crystal, system, functional, remark, average reaction energy from zero to this coverage [eV]
Rh(111) + 5.4 F/nm² (adsorbed on the bare surface), "reaction HF(g) → F(surface) + 1/2 H2(g), 0.75 nm² surface cell", RPBE//r2SCAN+rVV10, r2SCAN+rVV10 missed its lab check; r2SCAN+rVV10's magnetism here may be an artefact, 0.53
NH2/NH-terminated β-Si3N4(10-10) (4.5/4.5 per nm²) after swapping 0.8 NH2 per nm² for Cl, "reaction NH2(surface) + 1/2 Cl2(g) → Cl(surface) + 1/2 N2(g) + H2(g), 1.32 nm² surface cell", r2SCAN+rVV10, not checked against measurements, -0.33